DFT results

Compound	Theory	Remark	Result
Ag(001)/FeSi-structured CoSi(001)	r²SCAN+rVV10	-	work of separation (WoS) 2.19 J m-2; W$_{ad}$ (capped at 2γ_metal) 2.19 J m-2; Young–Dupré contact angle 46 °; interfacial spacing d 2.04 Å
Hf contact on AlP(110)	r2SCAN	-	interfacial energy γ -0.18 J m-2
crystalline NbTiC$_2$ in contact with Al$_2$O$_3$, with 7 O/nm² at the interface	r2SCAN	a learned potential made the glass	work function of the separated electrode 5.058 eV
crystalline Ta$_3$MoN$_4$ in contact with Al$_2$O$_3$, with 2 O/nm² at the interface	r2SCAN	a learned potential made the glass; this method failed its lab check	WF_eff 5.709 eV
Zr$_3$Au contact on GaN(000$\bar{1}$)	r²SCAN with HSE06 band edges	this method failed its lab check	φ$_{Bn}$ 0.42 eV; φ$_{Bp}$ 2.73 eV
La$_3$Ru in contact with ZrO$_2$	r²SCAN with HSE06 band edges	a learned potential made the glass; doubtful	φ$_{Bp}$ 4.322 eV
WB$_2$ contact on 6H-SiC(000$\bar{1}$)	r2SCAN	-	interfacial energy γ 1.19 J m-2
I4/mmm Y$_2$BiO$_2$(101) on P4/mmm K$_2$PdCl$_4$(100)	r²SCAN+rVV10	this method failed a lab check: work of separation	work of interfacial separation 0.82 J m-2